First-principles data

| Compound | Space group | Case | Method | Remark | Result |
|---|---|---|---|---|---|
| marcasite FeTe2 | Pnnm | (010) surface, 9.2 Å film | DFT-PBE | doubtful | N(E) within ~0.2 eV of EF 0.883 states/eV per atom |
| PdZn | - | (101) film, about 9 Å thick, with Hg for the outermost Zn | DFT (LDA) | - | N(E) within ~0.2 eV of EF 0.274 states/eV per atom |
| intermetallic CoCuAl2(110) slab | No. 123 | 6.1-Å-thick slab | DFT (LDA) | - | N(E) within ~0.2 eV of EF 0.579 states/eV per atom; largest on-site spin moment 0.018 μ_B |
| ordered PtGe0.5Si0.5(100) slab | No. 31 | 7.3-Å-thick slab | DFT-PBEsol | - | N(E) within ~0.2 eV of EF 0.410 states/eV per atom |
| L12 Fe3Ni(111) slab | - | 8.0-Å-thick slab | DFT-PBE | - | N(E) within ~0.2 eV of EF 1.216 states/eV per atom; spin polarisation of the electronic states near the Fermi level -37.40 %; largest on-site spin moment 2.666 μ_B |
| YTaC2 | R-3m | (11-20) surface, 9.7 Å film | DFT (LDA) | - | N(E) within ~0.2 eV of EF 0.273 states/eV per atom |
| intermetallic CoNi2Al3(10-10) slab | No. 164 | 3.5-Å-thick slab | DFT (LDA) | - | N(E) within ~0.2 eV of EF 0.589 states/eV per atom |
| NbWCN | P3m1 | (11-20) surface, 8.7 Å film | DFT-r2SCAN | - | N(E) within ~0.2 eV of EF 0.488 states/eV per atom |
| intermetallic TaNiAl2(100) slab | No. 119 | 3.8-Å-thick slab | DFT (LDA) | doubtful | N(E) within ~0.2 eV of EF 0.540 states/eV per atom |
| LiFeSSe | P3m1 | (11-20) surface, 3.5 Å film | DFT-r2SCAN | doubtful | N(E) within ~0.2 eV of EF 1.016 states/eV per atom |
| titanium tin selenide TiSn2Se6 | No. 148 | nanosheet, 2 monolayers | DFT (LDA) | doubtful | N(E) within ~0.2 eV of EF 0.321 states/eV per atom |
| Co3Pd | Pmmm | (110) surface, 6.2 Å film | DFT-PBEsol | - | N(E) within ~0.2 eV of EF 1.112 states/eV per atom; spin polarisation of the electronic states near the Fermi level -81.26 %; largest on-site spin moment 1.865 μ_B |
| ZrTaC2 | P4/mmm | (110) surface, 9.2 Å film | DFT-PBEsol | - | N(E) within ~0.2 eV of EF 0.230 states/eV per atom |
| titanium rhenium silicide TiReSi | No. 189 | (10-10) surface, 19.5-Å-thick slab | DFT-PBEsol | - | N(E) within ~0.2 eV of EF 0.471 states/eV per atom |
| PbSi2Ge3(010) slab | No. 44 | 18.4-Å-thick slab | DFT-PBEsol | - | N(E) within ~0.2 eV of EF 0.168 states/eV per atom |
| TiTa | Cmmm | - | optB88-vdW | - | N(E) within ~0.2 eV of EF 1.722 states/eV per atom; mean Fermi velocity ⟨vF⟩ 3.703 10⁵ m/s |